r²SCAN+D3(BJ) predicts that RbMgSbBr6 [#149] has an effective mass of electrons of 1.08 m_e.

vdW-DF3-opt2 gives a (100)-oriented surface of Ir4Ni [#87] (11.9 Å film) a DOS within ~0.2 eV of EF of 1.279 states/eV per atom.

hybrid DFT (HSE06) predicts that the (100) surface of BaMgO2 [P4/nmm] (5.9 Å film) has a γ_surf of 0.98 J m⁻².

HSE06@PBE gives Li2SnO3 [#36] a calculated band-gap energy of 3.71 eV.

DFT (r2SCAN) gives Hf2PdSi2 [#71] a unit-cell edge length a of 3.792 angstrom, a b-axis lattice constant of 5.371 angstrom, a length of lattice vector c of 8.089 angstrom, a ρ of 10.47 g/cm³, a mean distance to the closest neighbouring atom of 2.534 angstrom and a minimum distance between any two atoms of 2.349 angstrom.

DFT (PBEsol) gives a (110)-oriented surface of Ge4SeTe3 [#13] (10.4 Å film) (remark: doubtful: the cells may differ in a second way, such as a distortion that only some of them made, so their differences needn't come from the stated change) a calculated lowest direct band-gap energy E_dir of 0.670 eV.

r²SCAN+D3(BJ) predicts that Cl at the S position (next to 2 Mo and 1 Nb) in NbMo3S3Se5 [#8] (1 in 6) has a DOS within ~0.4 eV of EF of 0.201 states/eV per atom.

rev-vdW-DF2 gives a neutral vacant Ni site in Ca2Ni2Zn [#71] (40-atom cell) a DOS within ~0.4 eV of EF of 0.557 states/eV per atom.

vdW-DF-C09 gives a (001)-oriented surface of LaIrAl2 [#63] (14.6 Å film) a calculated band-gap energy of 0.00 eV.

HISS gives the (0001) surface of CuAl4 [R-3m] (11.1 Å film) a WF of 3.98 eV.

hybrid DFT (HSE06) predicts that Ir4Bi4TeS3 [R3] has a calculated band-gap energy of 1.05 eV.

r²SCAN-L gives a neutral Ga-on-Y antisite (8-fold site) in Y10Ga3As3 [P-62m] (32-atom cell) a DOS within ~0.4 eV of EF of 0.650 states/eV per atom.

r²SCAN+D3(BJ) gives USbAsO6 [Cm] a unit-cell edge length a of 13.22 angstrom, a b-axis lattice constant of 3.983 angstrom, a length of lattice vector c of 5.004 angstrom, a ρ of 6.862 g/cm³, a mean distance to the closest neighbouring atom of 1.862 angstrom and an angle β between the conventional lattice vectors a and c of 103.0 deg.

DFT (r2SCAN) gives La7Bi2SbN2 [#139] a DOS within ~0.4 eV of EF of 0.733 states/eV per atom.

DFT (PBEsol) gives a neutral Ba vacancy (9-fold site) in Ba3SeO6 [R-3] (30-atom cell) a cell spin magnetic moment of 1.996 μB and a largest atomic spin magnetic moment of 0.226 μB.

DFT (LDA) predicts that Si at the In position (site 2 of 3) in In3Al3P5As [#1] (1 in 6) (remark: doubtful) has a cell spin magnetic moment of 0.000 μB and a largest atomic spin magnetic moment of 0.000 μB.

r²SCAN+D3(BJ)-ATM predicts that Nb2WVS8 [Pmm2] (remark: doubtful: it includes the strain energy of another functional's geometry) has a formation enthalpy of -1.16 eV per atom.

DFT (PBEsol) gives a (110)-oriented surface of Fe3Co2Pt4Ni [#25] (4.3 Å film) a calculated band-gap energy of 0.00 eV.

optB88-vdW predicts that La4Rh [#141] has a DOS within ~0.4 eV of EF of 1.323 states/eV per atom.

r²SCAN+rVV10 predicts that a (11-20)-oriented surface of HfZrCS [#160] (5.0 Å film) has a γ_surf of 2.63 J m⁻².

hybrid DFT (HSE06) predicts that ScCrW4 [#8] has a formation enthalpy of 0.35 eV per atom.

AM05 predicts that Zr9Si15Ge2C22 [#8] (far pair) has a calculated occupied-unoccupied gap of 0.000 eV.

r²SCAN+SOC predicts that Sn at the In position in InBi [#187] (1 in 18) (remark: doubtful) has an energy of substitution of 0.27 eV.

SevenNet-l3i5 (machine-learned potential) gives Ta at the vanadium position (6-fold site) in Mo2V2STe7 [#156] (1 in 6) (remark: doubtful: it includes the strain energy of another functional's geometry) an energy of substitution of 0.12 eV.

DFT (r2SCAN) predicts that a (100)-oriented surface of CaZn2Sn2 [#139] (6.7 Å film) has a mean distance to the closest neighbouring atom of 2.782 angstrom, a film thickness measured between the outermost atomic centers of 4.916 angstrom and a minimum distance between any two atoms of 2.482 angstrom.

DFT (r2SCAN) gives a (10-10)-oriented surface of CaY2Ag6 [#191] (14.0 Å film) a WF of 3.81 eV.

hybrid DFT (HSE06) predicts that Ca5RhPd4 [#123] has a DOS within ~0.2 eV of EF of 0.302 states/eV per atom.

TASK gives a nanosheet of TaFeTe2 [#156] (1 layer) (remark: doubtful) a WF of 3.77 eV.

DFT (r2SCAN) gives Se at the B position (3-fold site) in UFe2B6 [#71] (1 in 18) a DOS within ~0.4 eV of EF of 0.526 states/eV per atom, a spin polarisation of the electronic states near the Fermi level of 18.81 %, a cell spin magnetic moment of 10.19 μB and a largest atomic spin magnetic moment of 1.857 μB.

DFT (LDA) gives a neutral Br antisite on the Ag site (4-fold site) in CsAgBr2Cl [#139] (30-atom cell) (remark: doubtful) a cell spin magnetic moment of 0.018 μB.

r²SCAN+rVV10 gives a neutral Pt vacancy (5-fold site) in Zr2Pt3NiSi4 [P-4m2] (40-atom cell) a DOS within ~0.4 eV of EF of 0.414 states/eV per atom.

TASK gives Cd4SeSTe2 [#82] a reciprocal of the direction-averaged inverse hole effective mass of 0.363 m_e.